Simulation summary

orthorhombic GeSiO4 (010) (Cmmm), 12.3 Å film | PBEsol+D3(BJ) (remark: doubtful: it includes the strain energy of another functional's geometry) | surface energy γ 1.6 J m⁻²
thortveitite-type indium germanate (110), 5.3 Å film | optB86b-vdW (remark: doubtful: it includes the strain energy of another functional's geometry) | surface energy γ 1.1 J m⁻²
CuAuSn (I4/mmm), (001) surface, 19.2 Å film | DFT (LDA) | surface energy γ 1.0 J m⁻²
calcium carbide-I (110), 13.5 Å film | SevenNet-l3i5 (machine-learned potential) | surface energy γ 0.3 J m⁻²
chalcopyrite MgSiAs2 (I-42d), (110) surface, 12.6 Å film | WC (remark: doubtful: it includes the strain energy of another functional's geometry) | surface energy γ 0.7 J m⁻²
tetragonal LiGaO2 (lithium gallate) (I41/amd), (001) face, 8.5 Å film | DFT (LDA) (remark: doubtful: it includes the strain energy of another functional's geometry) | surface energy γ 1.4 J m⁻²
hexagonal CaFI (11-20) (P63/mmc), 11.0 Å film | DFT-PBE | surface energy γ 0.1 J m⁻²
tetragonal Li2ClF (110) (P4/mmm), 9.5 Å film | r2SCAN+D3(BJ) (remark: doubtful: it includes the strain energy of another functional's geometry) | surface energy γ 0.1 J m⁻²
HfVNiSi2 (I-4m2), (100) surface, 5.6 Å film | DFT-PBEsol | surface energy γ 2.2 J m⁻²
tetragonal RhPt (110) (P4/mmm), 7.7 Å film | DFT-PBE (remark: doubtful: it includes the strain energy of another functional's geometry) | surface energy γ 2.1 J m⁻²
W3Mo (Cmmm), (010) surface, 6.7 Å film | WC (remark: doubtful: it includes the strain energy of another functional's geometry) | surface energy γ 3.6 J m⁻²
hexagonal KCaCO3F (11-20) (P-6m2), 10.3 Å film | DFT-PBE | surface energy γ 0.4 J m⁻²
CaCuP (P63/mmc), (11-20) surface, 8.0 Å film | DFT-PBE (remark: doubtful: it includes the strain energy of another functional's geometry) | surface energy γ 1.1 J m⁻²
wurtzite zinc selenide (10-10), 6.9 Å film | DFT-PBE (remark: doubtful: it includes the strain energy of another functional's geometry) | surface energy γ 0.3 J m⁻² [measured: ZnSe (F-43m): surface energy 0.6 J/m² ((110) face, fracture energy, fracture experiments)]
tetragonal BaPbSn2O6 (100) (I-42m), 11.7 Å film | DFT-PBE | surface energy γ 0.9 J m⁻²
orthorhombic Ta2AsP (010) (Imm2), 8.5 Å film | DFT-PBEsol | surface energy γ 2.9 J m⁻²
CsCl-type BeNi (110), 9.1 Å film | DFT-PBEsol | surface energy γ 2.6 J m⁻²
rhombohedral MgCdZn3S5 (11-20) (R3m), 3.8 Å film | DFT (LDA) | surface energy γ 0.5 J m⁻²
Ni3Sn-type Mg3Cd (0001), 7.6 Å film | PET-OMat-S (machine-learned potential) | surface energy γ 0.5 J m⁻²
LaNiBN (P4/nmm), (100) surface, 5.6 Å film | DFT-r2SCAN (remark: doubtful: it includes the strain energy of another functional's geometry) | surface energy γ 1.7 J m⁻²
B2 PdAl (Pm-3m), (110) surface, 8.6 Å film | optB88-vdW (remark: doubtful: it includes the strain energy of another functional's geometry) | surface energy γ 1.3 J m⁻²
orthorhombic Hf2NbN3 (001) (Immm), 4.7 Å film | DFT-PBE (remark: doubtful: it includes the strain energy of another functional's geometry) | surface energy γ 2.8 J m⁻²
Ti4CN (I-4m2), (100) surface, 8.3 Å film | MACE-MPA-0 (machine-learned potential) | surface energy γ 2.1 J m⁻²
orthorhombic SbGa2P2As (100) (Imm2), 3.9 Å film | DFT-PBE | surface energy γ 0.5 J m⁻²